Relaxed structures from a DFT study of Zr at the coincidence interface of Cu(111) with Al-terminated α-Al2O3(0001)

They can include metastable forms and reference structures, such as a clean host or a free molecule. Learned potentials proposed many of the starting structures, and made any amorphous part.

A periodic cell (Al32Cu95O48Zr), relaxed in r2SCAN with the first 29 atoms held:
176
Lattice="8.8491 2.1896 0 -6.3208 6.5688 0 0 0 25.072" pbc="T T T"
O 0.329 1.472 20.946
O -5.209 5.547 20.946
O 1.09 8.306 20.946
O -2.054 2.278 20.986
O 4.766 2.576 20.965
O 2.378 3.343 20.965
O -0.176 3.919 20.971
O -2.837 4.761 20.971
O 4.236 5.027 20.965
O 1.584 5.838 20.986
O -0.777 6.645 20.971
O -3.319 7.209 20.986
Al 1.89 1.812 21.514
Al 6.335 2.918 21.514
Al -1.263 5.108 21.515
Al 3.155 6.215 21.514
Cu -2.489 2.88 23.58
Cu 0.013 2.957 23.582
Cu -3.765 5.079 23.582
Cu 1.279 5.161 23.58
Cu -2.58 7.284 23.58
Cu -0.038 7.289 23.582
Cu 2.517 2.939 23.73
Cu 5.046 2.898 23.73
Cu 3.817 5.109 23.73
Cu 1.235 0.764 23.788
Cu 7.571 2.875 23.788
Cu 2.574 7.307 23.788
Cu -1.263 5.108 23.91
Cu -1.227 2.195 0.629
Cu 3.797 2.155 0.635
Cu 5.092 4.345 0.636
Cu 2.553 4.373 0.643
Cu -3.756 6.518 0.621
Cu 1.256 6.544 0.631
Cu 6.334 2.14 0.668
Cu 1.268 2.186 0.671
Cu -2.538 4.314 0.662
Cu 0.071 4.352 0.657
Cu -1.259 6.592 0.67
Cu 3.837 6.553 0.664
Cu 2.545 8.737 0.711
Cu 0.035 1.423 2.709
Cu 2.559 1.402 2.671
Cu 5.087 1.422 2.707
Cu -1.218 3.615 2.679
Cu 1.314 3.608 2.701
Cu 3.833 3.596 2.669
Cu 6.369 3.603 2.676
Cu -5.017 5.788 2.697
Cu -2.49 5.784 2.679
Cu 0.031 5.797 2.69
Cu 2.561 5.802 2.677
Cu 5.089 5.778 2.695
Cu 1.294 7.981 2.711
Cu 1.316 0.656 4.734
Cu 2.585 2.848 4.718
Cu -2.458 2.861 4.716
Cu 0.05 2.863 4.735
Cu 5.116 2.85 4.729
Cu -3.741 5.038 4.721
Cu 3.844 5.026 4.71
Cu -1.21 5.053 4.74
Cu 1.316 5.054 4.733
Cu -2.481 7.223 4.725
Cu 2.574 7.229 4.742
Cu 7.636 2.861 4.755
Cu 0.053 7.235 4.753
Cu 5.167 4.293 6.73
Cu 3.854 6.444 6.738
Cu -1.196 2.114 6.811
Cu 1.327 2.097 6.751
Cu 3.853 2.092 6.752
Cu 6.392 2.11 6.812
Cu -2.459 4.313 6.767
Cu 0.055 4.303 6.773
Cu 2.594 4.296 6.754
Cu -3.726 6.468 6.78
Cu -1.193 6.494 6.795
Cu 1.328 6.483 6.823
Cu 2.59 8.661 6.781
Cu 3.949 3.581 8.69
Cu -4.994 5.636 8.748
Cu 0.083 1.329 8.802
Cu 2.596 1.339 8.809
Cu 5.098 1.384 8.828
Cu -1.215 3.565 8.843
Cu 1.336 3.564 8.752
Cu 5.17 5.707 8.757
Cu 6.443 3.529 8.931
Cu 0.073 5.697 8.859
Cu 2.584 5.711 8.887
Cu -2.411 5.769 8.859
Cu 1.357 7.934 8.877
Cu 2.744 2.959 10.607
Cu 1.327 0.39 10.729
Cu 0.157 2.809 10.736
Cu -3.654 4.893 10.733
Cu -0.015 7.183 10.742
Cu 3.95 5.05 10.807
Cu -2.459 2.792 11.008
Cu 5.163 2.778 10.953
Cu -1.157 4.957 11.011
Cu 2.563 7.141 11.016
Cu 7.731 2.772 11.122
Cu -2.468 7.189 11.085
Cu 1.365 4.953 11.157
Zr 1.844 1.896 12.682
Cu 3.811 3.746 12.744
Cu -0.897 2.447 12.779
Cu -3.772 5.873 12.781
Cu 0.847 6.87 12.789
Al 8.708 2.158 13.594
Al -3.177 3.304 13.628
Al -1.811 7.59 13.586
Al 1.261 4.528 13.654
O 1.464 0.442 14.261
O 3.306 2.197 14.27
O 0.856 2.906 14.297
O -4.232 4.509 14.328
O -0.319 8.018 14.326
O -1.067 1.197 14.413
O -1.62 3.617 14.373
O 5.166 3.98 14.352
O 2.816 4.716 14.4
O 0.162 5.596 14.403
O -2.405 6.178 14.418
O 2.038 7.247 14.401
Al 6.288 2.925 15.303
Al -1.277 5.112 15.328
Al 3.17 6.223 15.32
Al 1.887 1.838 15.443
Al 3.793 3.696 15.638
Al -3.768 5.822 15.648
Al -0.684 2.559 15.653
Al 0.617 6.944 15.653
O 4.909 2.574 16.524
O -0.274 4.081 16.546
O 3.557 7.6 16.531
O 2.86 0.798 16.565
O 0.501 1.51 16.563
O 7.283 1.91 16.562
O 2.303 3.198 16.566
O 6.682 4.281 16.567
O -2.639 4.764 16.574
O 4.145 5.21 16.564
O 1.786 5.878 16.571
O -0.879 6.473 16.578
Al 4.421 1.099 17.482
Al 8.835 2.193 17.471
Al -3.166 3.289 17.495
Al 1.259 4.394 17.482
Al 6.316 2.925 17.922
Al -1.269 5.116 17.933
Al 3.156 6.205 17.927
Al 1.891 1.831 17.979
O -0.977 1.045 18.761
O 3.453 2.135 18.774
O 0.844 3.027 18.768
O -1.778 3.612 18.775
O 5.271 4.114 18.771
O -4.138 4.327 18.767
O 2.646 4.704 18.773
O 0.287 5.417 18.774
O -2.313 6.308 18.775
O -4.938 6.891 18.764
O 2.113 7.399 18.758
O -0.516 7.993 18.762
Al -0.64 2.556 19.82
Al 3.793 3.652 19.829
Al -3.791 5.84 19.82
Al 0.633 6.932 19.814
Al 8.848 2.189 20.038
Al 4.433 1.1 20.054
Al 1.265 4.372 20.055
Al 5.68 5.477 20.055

A slab (Al32Cu94O48Zr), relaxed in r2SCAN with the first 29 atoms held:
175
Lattice="8.8491 2.1896 0 -6.3208 6.5688 0 0 0 36.88" pbc="T T F"
O 0.33 1.472 13.375
O -2.054 2.278 13.415
O 4.767 2.576 13.393
O 2.378 3.343 13.393
O -0.175 3.919 13.4
O -2.837 4.761 13.4
O 4.237 5.027 13.393
O -5.208 5.547 13.375
O 1.584 5.838 13.415
O -0.777 6.645 13.4
O -3.318 7.209 13.415
O 1.09 8.306 13.375
Al 1.89 1.812 13.943
Al 6.336 2.918 13.943
Al -1.263 5.108 13.944
Al 3.155 6.215 13.943
Cu -2.489 2.88 16.008
Cu 0.013 2.957 16.011
Cu -3.764 5.079 16.011
Cu 1.28 5.161 16.008
Cu -2.579 7.284 16.008
Cu -0.038 7.289 16.011
Cu 1.235 0.764 16.216
Cu 2.517 2.939 16.158
Cu 5.047 2.898 16.158
Cu 7.571 2.875 16.216
Cu 3.818 5.109 16.158
Cu 2.575 7.307 16.216
Cu -1.263 5.108 16.338
Al -3.159 3.283 6.5
Al 1.266 4.379 6.5
Al -6.319 6.568 6.5
Al -1.895 7.663 6.5
O -1.109 1.205 6.766
O 3.316 2.3 6.766
O 0.777 2.816 6.766
O -1.56 3.643 6.767
O 5.201 3.909 6.766
O -4.268 4.489 6.766
O 2.865 4.737 6.766
O 0.155 5.583 6.767
O -2.383 6.099 6.767
O -4.721 6.927 6.766
O 2.041 7.194 6.765
O -0.297 8.021 6.766
Al 1.898 1.824 7.717
Al 6.322 2.919 7.717
Al -1.263 5.108 7.72
Al 3.162 6.203 7.717
Al -0.631 2.554 7.954
Al 3.794 3.649 7.954
Al -3.791 5.838 7.954
Al 0.633 6.933 7.954
O 2.886 0.793 8.974
O 0.511 1.485 8.972
O 7.309 1.888 8.971
O 4.935 2.58 8.975
O 2.298 3.195 8.975
O -0.276 4.077 8.976
O 6.721 4.29 8.974
O -2.649 4.77 8.976
O 4.149 5.171 8.974
O 1.775 5.863 8.974
O -0.863 6.478 8.976
O 3.562 7.573 8.971
Al -3.159 3.284 9.879
Al 1.265 4.378 9.879
Al -6.319 6.568 9.873
Al -1.894 7.663 9.879
Al 1.899 1.825 10.303
Al 6.321 2.919 10.303
Al -1.263 5.109 10.305
Al 3.162 6.201 10.303
O -0.982 1.035 11.194
O 3.445 2.126 11.203
O 0.86 3.013 11.195
O -1.775 3.619 11.204
O 5.287 4.108 11.203
O -4.139 4.317 11.195
O 2.65 4.712 11.203
O 0.284 5.409 11.204
O -2.297 6.297 11.204
O -4.931 6.902 11.193
O 2.124 7.388 11.194
O -0.51 7.995 11.195
Al -0.633 2.554 12.204
Al 3.794 3.649 12.213
Al -3.79 5.84 12.204
Al 0.634 6.931 12.204
Al -6.319 6.568 12.437
Al 4.432 1.099 12.451
Al 1.267 4.37 12.451
Al 5.683 5.476 12.451
Cu -1.249 2.211 18.144
Cu -3.775 6.539 18.142
Cu 1.236 6.56 18.142
Cu 1.248 2.201 18.187
Cu 3.778 2.177 18.159
Cu 6.316 2.161 18.182
Cu -2.556 4.336 18.186
Cu 0.05 4.365 18.183
Cu 2.534 4.392 18.16
Cu 5.072 4.361 18.159
Cu -1.28 6.606 18.186
Cu 3.818 6.569 18.186
Cu 2.531 8.753 18.233
Cu 2.524 1.439 20.216
Cu -0.001 1.454 20.247
Cu 5.051 1.457 20.241
Cu -1.256 3.641 20.222
Cu 1.279 3.638 20.246
Cu 3.793 3.636 20.222
Cu 6.33 3.634 20.215
Cu -5.049 5.825 20.245
Cu -2.527 5.82 20.223
Cu -0.004 5.825 20.224
Cu 2.523 5.835 20.218
Cu 5.051 5.812 20.241
Cu 1.259 8.01 20.24
Cu 1.263 0.715 22.308
Cu -2.524 2.899 22.28
Cu 0.003 2.908 22.3
Cu 2.529 2.898 22.3
Cu 5.056 2.905 22.294
Cu 7.584 2.9 22.302
Cu -3.792 5.089 22.291
Cu -1.264 5.089 22.297
Cu 1.262 5.097 22.297
Cu 3.783 5.09 22.293
Cu -2.536 7.279 22.287
Cu -0.004 7.279 22.291
Cu 2.525 7.285 22.303
Cu -2.531 4.348 24.344
Cu 5.05 4.359 24.346
Cu -1.274 6.546 24.344
Cu -1.257 2.174 24.352
Cu 1.264 2.174 24.38
Cu 3.785 2.169 24.361
Cu 6.32 2.164 24.355
Cu 0.003 4.361 24.373
Cu 2.52 4.353 24.368
Cu -3.802 6.546 24.364
Cu 3.789 6.547 24.352
Cu 1.254 6.554 24.37
Cu 2.524 8.736 24.38
Cu 0.001 1.434 26.426
Cu 5.057 1.429 26.386
Cu -1.268 3.623 26.419
Cu 3.775 3.614 26.445
Cu 6.341 3.639 26.379
Cu -5.067 5.788 26.439
Cu -2.539 5.787 26.388
Cu -0.026 5.824 26.424
Cu 2.508 5.817 26.403
Cu 5.069 5.821 26.397
Cu 2.522 1.442 26.462
Cu 1.276 3.618 26.483
Cu 1.255 8.002 26.468
Cu 5.182 2.893 28.373
Cu 3.832 5.193 28.371
Cu -2.439 7.174 28.373
Cu 1.179 0.641 28.469
Cu -2.554 2.894 28.511
Cu -0.075 2.865 28.482
Cu 7.603 2.889 28.511
Cu -1.275 5.024 28.488
Cu -3.789 5.117 28.538
Cu 1.157 5.118 28.468
Cu 2.483 7.244 28.561
Cu -0.005 7.283 28.559
Zr 2.572 2.883 29.056
Cu -3.71 6.918 30.35
Cu 4.648 1.688 30.392
Cu 4.657 4.131 30.369
Cu 2.59 5.424 30.357

A slab (Al32Cu94O48Zr), relaxed in r2SCAN with the first 29 atoms held:
175
Lattice="8.8491 2.1896 0 -6.3208 6.5688 0 0 0 36.88" pbc="T T F"
O 0.33 1.472 13.375
O -2.054 2.278 13.415
O 4.767 2.576 13.393
O 2.378 3.343 13.393
O -0.175 3.919 13.4
O -2.837 4.761 13.4
O 4.237 5.027 13.393
O -5.208 5.547 13.375
O 1.584 5.838 13.415
O -0.777 6.645 13.4
O -3.318 7.209 13.415
O 1.09 8.306 13.375
Al 1.89 1.812 13.943
Al 6.336 2.918 13.943
Al -1.263 5.108 13.944
Al 3.155 6.215 13.943
Cu -2.489 2.88 16.008
Cu 0.013 2.957 16.011
Cu -3.764 5.079 16.011
Cu 1.28 5.161 16.008
Cu -2.579 7.284 16.008
Cu -0.038 7.289 16.011
Cu 1.235 0.764 16.216
Cu 2.517 2.939 16.158
Cu 5.047 2.898 16.158
Cu 7.571 2.875 16.216
Cu 3.818 5.109 16.158
Cu 2.575 7.307 16.216
Cu -1.263 5.108 16.338
Al -3.159 3.283 6.5
Al 1.266 4.379 6.5
Al -6.319 6.568 6.501
Al -1.895 7.663 6.5
O -1.109 1.205 6.766
O 3.316 2.3 6.766
O 0.777 2.816 6.767
O -1.56 3.643 6.768
O 5.201 3.909 6.766
O -4.268 4.489 6.767
O 2.865 4.737 6.766
O 0.156 5.583 6.768
O -2.383 6.099 6.768
O -4.72 6.927 6.766
O 2.041 7.194 6.766
O -0.297 8.021 6.767
Al 1.898 1.824 7.718
Al 6.322 2.919 7.718
Al -1.263 5.108 7.72
Al 3.162 6.203 7.718
Al -0.631 2.554 7.954
Al 3.794 3.649 7.954
Al -3.791 5.838 7.954
Al 0.633 6.933 7.954
O 2.886 0.793 8.974
O 0.511 1.485 8.972
O 7.309 1.888 8.972
O 4.935 2.58 8.975
O 2.298 3.195 8.975
O -0.277 4.077 8.976
O 6.721 4.29 8.974
O -2.649 4.77 8.976
O 4.149 5.171 8.975
O 1.775 5.863 8.974
O -0.862 6.478 8.976
O 3.562 7.573 8.972
Al -3.159 3.284 9.879
Al 1.265 4.378 9.879
Al -6.319 6.568 9.873
Al -1.894 7.663 9.879
Al 1.899 1.825 10.303
Al 6.321 2.919 10.303
Al -1.263 5.108 10.306
Al 3.162 6.201 10.303
O -0.982 1.035 11.194
O 3.445 2.126 11.204
O 0.86 3.013 11.196
O -1.775 3.619 11.205
O 5.287 4.108 11.204
O -4.139 4.317 11.196
O 2.65 4.712 11.204
O 0.284 5.409 11.205
O -2.296 6.297 11.204
O -4.931 6.902 11.194
O 2.124 7.388 11.194
O -0.509 7.995 11.196
Al -0.633 2.554 12.204
Al 3.794 3.649 12.213
Al -3.79 5.84 12.204
Al 0.634 6.931 12.204
Al -6.319 6.568 12.437
Al 4.433 1.099 12.451
Al 1.266 4.37 12.451
Al 5.683 5.476 12.451
Cu -1.248 2.213 18.142
Cu -3.774 6.539 18.143
Cu 1.237 6.559 18.143
Cu 1.25 2.201 18.184
Cu 3.779 2.178 18.158
Cu 6.316 2.16 18.182
Cu -2.557 4.337 18.187
Cu 0.05 4.366 18.185
Cu 2.534 4.391 18.16
Cu 5.073 4.362 18.157
Cu -1.28 6.605 18.189
Cu 3.817 6.568 18.187
Cu 2.531 8.752 18.232
Cu 2.528 1.44 20.215
Cu 0.001 1.456 20.24
Cu 5.052 1.456 20.242
Cu -1.256 3.643 20.223
Cu 1.28 3.635 20.246
Cu 3.795 3.638 20.221
Cu 6.333 3.635 20.211
Cu -5.048 5.822 20.244
Cu -2.525 5.819 20.228
Cu -0.004 5.823 20.229
Cu 2.522 5.832 20.22
Cu 5.05 5.811 20.243
Cu 1.26 8.007 20.238
Cu 1.268 0.715 22.293
Cu -2.525 2.901 22.279
Cu 0.002 2.909 22.296
Cu 2.539 2.901 22.299
Cu 5.06 2.909 22.289
Cu 7.586 2.9 22.29
Cu -3.793 5.086 22.297
Cu -1.265 5.088 22.31
Cu 1.261 5.088 22.303
Cu 3.782 5.09 22.3
Cu -2.53 7.279 22.293
Cu -0.002 7.274 22.293
Cu 2.526 7.277 22.301
Cu -1.261 2.175 24.34
Cu 1.279 2.179 24.349
Cu 6.32 2.161 24.342
Cu 5.047 4.364 24.35
Cu 2.531 8.732 24.348
Cu 3.799 2.17 24.362
Cu -2.539 4.343 24.36
Cu -0.003 4.354 24.392
Cu 2.523 4.352 24.387
Cu -3.797 6.546 24.357
Cu -1.269 6.543 24.364
Cu 1.254 6.536 24.367
Cu 3.788 6.541 24.369
Cu 2.538 1.445 26.438
Cu 5.068 1.43 26.41
Cu 0.032 1.455 26.355
Cu -1.286 3.613 26.442
Cu 6.326 3.641 26.36
Cu -5.061 5.788 26.42
Cu -2.541 5.777 26.396
Cu 2.512 5.814 26.435
Cu 1.259 7.984 26.404
Cu 1.276 3.622 26.488
Cu 3.781 3.615 26.466
Cu -0.026 5.822 26.457
Cu 5.056 5.803 26.451
Cu 7.676 2.912 28.316
Cu 1.21 0.642 28.415
Cu 5.167 2.901 28.394
Cu -2.444 7.16 28.381
Cu -0.075 2.88 28.49
Cu -1.257 5.03 28.509
Cu -3.791 5.09 28.539
Cu 1.202 5.139 28.504
Cu 3.749 5.198 28.476
Cu 2.488 7.274 28.532
Cu -2.567 2.881 28.596
Cu 0.014 7.316 28.615
Zr 2.55 2.858 29.004
Cu 6.642 2.73 30.344
Cu -3.772 6.877 30.338
Cu 4.666 4.131 30.397
Cu 4.522 1.659 30.463

A slab (Al32Cu95O48), relaxed in r2SCAN with the first 29 atoms held:
175
Lattice="8.8491 2.1896 0 -6.3208 6.5688 0 0 0 36.88" pbc="T T F"
O 0.33 1.472 13.375
O -2.054 2.278 13.415
O 4.767 2.576 13.393
O 2.378 3.343 13.393
O -0.175 3.919 13.4
O -2.837 4.761 13.4
O 4.237 5.027 13.393
O -5.208 5.547 13.375
O 1.584 5.838 13.415
O -0.777 6.645 13.4
O -3.318 7.209 13.415
O 1.09 8.306 13.375
Al 1.89 1.812 13.943
Al 6.336 2.918 13.943
Al -1.263 5.108 13.944
Al 3.155 6.215 13.943
Cu -2.489 2.88 16.008
Cu 0.013 2.957 16.011
Cu -3.764 5.079 16.011
Cu 1.28 5.161 16.008
Cu -2.579 7.284 16.008
Cu -0.038 7.289 16.011
Cu 1.235 0.764 16.216
Cu 2.517 2.939 16.158
Cu 5.047 2.898 16.158
Cu 7.571 2.875 16.216
Cu 3.818 5.109 16.158
Cu 2.575 7.307 16.216
Cu -1.263 5.108 16.338
Al -3.159 3.283 6.5
Al 1.266 4.379 6.5
Al -6.319 6.568 6.5
Al -1.895 7.663 6.5
O -1.109 1.205 6.766
O 3.316 2.299 6.766
O 0.777 2.815 6.766
O -1.56 3.643 6.767
O 5.201 3.91 6.766
O -4.268 4.489 6.766
O 2.864 4.737 6.766
O 0.155 5.583 6.767
O -2.383 6.099 6.767
O -4.72 6.927 6.766
O 2.041 7.194 6.766
O -0.297 8.021 6.766
Al 1.898 1.824 7.718
Al 6.322 2.919 7.718
Al -1.263 5.108 7.72
Al 3.162 6.203 7.718
Al -0.631 2.554 7.954
Al 3.794 3.649 7.954
Al -3.791 5.838 7.954
Al 0.633 6.933 7.954
O 2.886 0.793 8.974
O 0.512 1.485 8.972
O 7.309 1.888 8.972
O 4.935 2.58 8.975
O 2.298 3.195 8.975
O -0.276 4.077 8.976
O 6.721 4.29 8.974
O -2.649 4.77 8.976
O 4.149 5.171 8.975
O 1.775 5.863 8.974
O -0.863 6.478 8.976
O 3.561 7.573 8.972
Al -3.159 3.284 9.879
Al 1.265 4.378 9.879
Al -6.319 6.568 9.873
Al -1.894 7.663 9.879
Al 1.899 1.825 10.303
Al 6.32 2.919 10.303
Al -1.263 5.108 10.305
Al 3.163 6.201 10.303
O -0.982 1.035 11.194
O 3.445 2.126 11.203
O 0.86 3.013 11.196
O -1.775 3.619 11.204
O 5.287 4.108 11.203
O -4.139 4.317 11.196
O 2.65 4.712 11.203
O 0.284 5.409 11.204
O -2.296 6.297 11.204
O -4.931 6.902 11.194
O 2.124 7.388 11.194
O -0.51 7.995 11.196
Al -0.633 2.554 12.204
Al 3.794 3.649 12.213
Al -3.789 5.84 12.204
Al 0.634 6.931 12.204
Al -6.319 6.568 12.437
Al 4.433 1.099 12.451
Al 1.267 4.37 12.451
Al 5.683 5.476 12.451
Cu -1.248 2.21 18.143
Cu -3.774 6.538 18.143
Cu 1.238 6.559 18.144
Cu 1.25 2.201 18.184
Cu 3.779 2.177 18.158
Cu 6.316 2.16 18.182
Cu -2.557 4.335 18.184
Cu 0.049 4.366 18.184
Cu 2.533 4.391 18.159
Cu 5.073 4.361 18.159
Cu -1.279 6.605 18.188
Cu 3.817 6.568 18.187
Cu 2.531 8.752 18.233
Cu 2.525 1.438 20.214
Cu 0.001 1.454 20.244
Cu 5.052 1.455 20.241
Cu -1.259 3.64 20.223
Cu 1.279 3.636 20.242
Cu 3.795 3.636 20.22
Cu 6.333 3.633 20.212
Cu -5.048 5.821 20.247
Cu -2.526 5.816 20.224
Cu -0.005 5.823 20.228
Cu 2.524 5.832 20.22
Cu 5.052 5.812 20.244
Cu 1.261 8.007 20.241
Cu 1.264 0.713 22.3
Cu -2.525 2.897 22.285
Cu 0 2.907 22.295
Cu 2.533 2.901 22.292
Cu 5.059 2.906 22.288
Cu 7.585 2.898 22.297
Cu -3.791 5.086 22.301
Cu -1.266 5.087 22.305
Cu 1.262 5.092 22.299
Cu 3.785 5.09 22.298
Cu -2.533 7.274 22.284
Cu -0.005 7.274 22.293
Cu 2.525 7.278 22.305
Cu 3.793 2.165 24.341
Cu 6.319 2.16 24.348
Cu 5.051 4.359 24.35
Cu -1.26 2.167 24.354
Cu 1.266 2.174 24.356
Cu -2.535 4.345 24.362
Cu -0.002 4.355 24.374
Cu 2.523 4.359 24.373
Cu -3.798 6.544 24.361
Cu -1.273 6.541 24.359
Cu 1.255 6.545 24.371
Cu 3.788 6.548 24.37
Cu 2.528 8.735 24.367
Cu 0.012 1.433 26.415
Cu 2.53 1.434 26.408
Cu 5.052 1.421 26.404
Cu -1.274 3.611 26.426
Cu 1.271 3.62 26.439
Cu 3.786 3.613 26.411
Cu 6.321 3.618 26.386
Cu -5.059 5.804 26.445
Cu -2.543 5.789 26.412
Cu -0.015 5.808 26.432
Cu 2.517 5.824 26.438
Cu 5.047 5.8 26.43
Cu 1.262 8 26.424
Cu 5.067 2.883 28.401
Cu 7.627 2.907 28.444
Cu -2.519 7.215 28.425
Cu 1.247 0.711 28.475
Cu -2.517 2.891 28.488
Cu 0.001 2.901 28.465
Cu 2.511 2.891 28.525
Cu -3.808 5.027 28.525
Cu -1.269 5.058 28.481
Cu 1.251 5.078 28.475
Cu 3.747 5.098 28.468
Cu 0.014 7.239 28.488
Cu 2.514 7.287 28.542
Cu 6.351 2.24 30.34
Cu 4.978 4.259 30.345
Cu -3.777 6.63 30.342
Cu 3.929 2.046 30.378

A slab (Al32Cu94O48Zr), relaxed in r2SCAN with the first 29 atoms held:
175
Lattice="8.8491 2.1896 0 -6.3208 6.5688 0 0 0 36.88" pbc="T T F"
O 0.33 1.472 13.375
O -2.054 2.278 13.415
O 4.767 2.576 13.393
O 2.378 3.343 13.393
O -0.175 3.919 13.4
O -2.837 4.761 13.4
O 4.237 5.027 13.393
O -5.208 5.547 13.375
O 1.584 5.838 13.415
O -0.777 6.645 13.4
O -3.318 7.209 13.415
O 1.09 8.306 13.375
Al 1.89 1.812 13.943
Al 6.336 2.918 13.943
Al -1.263 5.108 13.944
Al 3.155 6.215 13.943
Cu -2.489 2.88 16.008
Cu 0.013 2.957 16.011
Cu -3.764 5.079 16.011
Cu 1.28 5.161 16.008
Cu -2.579 7.284 16.008
Cu -0.038 7.289 16.011
Cu 1.235 0.764 16.216
Cu 2.517 2.939 16.158
Cu 5.047 2.898 16.158
Cu 7.571 2.875 16.216
Cu 3.818 5.109 16.158
Cu 2.575 7.307 16.216
Cu -1.263 5.108 16.338
Al -3.159 3.283 6.5
Al 1.266 4.379 6.499
Al -6.319 6.568 6.5
Al -1.895 7.663 6.5
O -1.109 1.205 6.765
O 3.316 2.299 6.765
O 0.777 2.815 6.766
O -1.56 3.643 6.766
O 5.201 3.909 6.765
O -4.268 4.489 6.766
O 2.864 4.737 6.765
O 0.155 5.583 6.766
O -2.383 6.099 6.767
O -4.72 6.927 6.765
O 2.041 7.194 6.765
O -0.297 8.021 6.766
Al 1.898 1.824 7.717
Al 6.322 2.919 7.717
Al -1.263 5.108 7.719
Al 3.162 6.203 7.717
Al -0.631 2.554 7.953
Al 3.794 3.649 7.953
Al -3.791 5.838 7.953
Al 0.633 6.933 7.953
O 2.886 0.793 8.973
O 0.511 1.485 8.971
O 7.309 1.888 8.971
O 4.935 2.58 8.974
O 2.298 3.195 8.974
O -0.276 4.077 8.975
O 6.721 4.29 8.973
O -2.649 4.77 8.975
O 4.149 5.171 8.974
O 1.775 5.863 8.973
O -0.863 6.478 8.975
O 3.561 7.573 8.971
Al -3.159 3.284 9.878
Al 1.265 4.378 9.878
Al -6.319 6.568 9.872
Al -1.894 7.663 9.878
Al 1.899 1.825 10.303
Al 6.321 2.919 10.303
Al -1.263 5.108 10.305
Al 3.162 6.201 10.303
O -0.982 1.035 11.193
O 3.445 2.126 11.203
O 0.86 3.013 11.195
O -1.775 3.618 11.204
O 5.287 4.108 11.203
O -4.139 4.317 11.195
O 2.65 4.712 11.203
O 0.284 5.409 11.204
O -2.297 6.297 11.204
O -4.931 6.902 11.193
O 2.124 7.388 11.193
O -0.51 7.995 11.195
Al -0.633 2.554 12.204
Al 3.794 3.649 12.213
Al -3.79 5.84 12.204
Al 0.635 6.931 12.204
Al -6.319 6.568 12.437
Al 4.432 1.099 12.451
Al 1.266 4.371 12.451
Al 5.683 5.476 12.451
Cu -1.251 2.213 18.142
Cu -3.773 6.538 18.14
Cu 1.235 6.56 18.142
Cu 1.248 2.201 18.186
Cu 3.777 2.178 18.157
Cu 6.317 2.161 18.186
Cu -2.558 4.337 18.185
Cu 0.048 4.367 18.185
Cu 2.533 4.392 18.157
Cu 5.071 4.362 18.159
Cu -1.279 6.608 18.187
Cu 3.816 6.571 18.186
Cu 2.529 8.753 18.234
Cu 2.524 1.438 20.213
Cu -0.005 1.458 20.244
Cu 5.046 1.459 20.243
Cu -1.261 3.644 20.227
Cu 1.277 3.64 20.242
Cu 3.791 3.638 20.219
Cu 6.33 3.639 20.214
Cu -5.047 5.826 20.243
Cu -2.527 5.822 20.227
Cu -0.008 5.828 20.228
Cu 2.52 5.835 20.214
Cu 5.051 5.815 20.242
Cu 1.257 8.009 20.242
Cu 1.259 0.718 22.296
Cu -2.528 2.904 22.294
Cu -0.003 2.912 22.296
Cu 2.531 2.898 22.29
Cu 5.054 2.913 22.292
Cu 7.578 2.903 22.296
Cu -3.791 5.09 22.296
Cu -1.269 5.093 22.312
Cu 1.258 5.1 22.295
Cu 3.78 5.093 22.289
Cu -2.535 7.278 22.296
Cu -0.011 7.281 22.296
Cu 2.527 7.283 22.295
Cu -1.265 2.174 24.359
Cu 1.254 2.176 24.356
Cu 3.792 2.17 24.352
Cu 6.309 2.165 24.355
Cu -2.534 4.359 24.375
Cu -0.007 4.364 24.375
Cu 2.517 4.355 24.353
Cu 5.045 4.367 24.352
Cu -3.802 6.542 24.36
Cu -1.276 6.547 24.377
Cu 1.251 6.556 24.36
Cu 3.791 6.551 24.356
Cu 2.52 8.74 24.354
Cu -0.007 1.429 26.422
Cu 2.513 1.44 26.389
Cu 5.053 1.429 26.432
Cu 1.248 3.625 26.432
Cu 3.783 3.625 26.419
Cu 6.311 3.617 26.389
Cu -5.073 5.818 26.421
Cu 2.528 5.819 26.389
Cu 5.052 5.823 26.43
Cu 1.262 8.01 26.421
Cu -1.266 3.637 26.461
Cu -2.53 5.805 26.463
Cu -0.02 5.815 26.461
Cu 1.254 0.667 28.491
Cu 0.036 2.82 28.52
Cu 5.035 2.837 28.466
Cu -2.536 2.851 28.451
Cu 2.479 2.932 28.465
Cu 7.607 2.912 28.494
Cu -3.886 5.081 28.52
Cu 1.295 5.106 28.453
Cu 3.84 5.097 28.465
Cu -2.576 7.295 28.456
Cu 0.034 7.347 28.518
Cu 2.489 7.291 28.492
Zr -1.272 5.084 28.913
Cu 2.535 5.715 30.35
Cu 2.59 1.492 30.351
Cu 3.781 3.619 30.411
Cu 6.218 3.672 30.35
